Simulation summary

| formula | system | method | remark | log₁₀(r(TiN(100))/r(Si3N4)), T = 350 °C |
|---|---|---|---|---|
| bare TiN(100) substrate compared with an amorphous Si3N4 substrate exposing 4.3 NH2 and 4.3 NH sites per nm² | initial uptake of bis(ethylcyclopentadienyl)ruthenium after the inhibitor N,N-dimethylaniline (100 Pa; a full layer wherever it stays), precursor gas at 10 Pa | transition-state theory on r2SCAN+rVV10 (no better than guessing on published processes) | this method missed its lab check on sticking probabilities; first steps on ideal surfaces, not a film's selectivity; one patch of a glass that a learned potential made; the slab has a lower form; this approach missed its lab check on selectivity | -4.5 |